First-principles data

We ran r2SCAN+rVV10 on rev-vdW-DF2 geometries on an ordered monolayer of the thiol C2H6S (R-SH → RS* + ½ H2, R = ethyl) on pristine (111) facet of Pt (remark: not checked against measurements; a small difference, which magnifies errors) and found that its reaction energy per added molecule (on going from 3.75 to 4.28 per nm², negative if favourable) is -1.6 eV and its reaction energy per added molecule (on going from 4.28 to 5.00 per nm², negative if favourable) is -1.4 eV. We ran BEEF-vdW on rev-vdW-DF2 geometries on an ordered monolayer of the phosphonic acid C6H7O3P (R-PO(OH)2 → RPO3* + H2, R = phenyl) on pristine (111) facet of Al (remark: not checked against measurements; a thicker slab binds a little more weakly; a small difference, which magnifies errors) and found that its reaction energy per added molecule (on going from 3.63 to 4.15 per nm², negative if favourable) is -2.8 eV.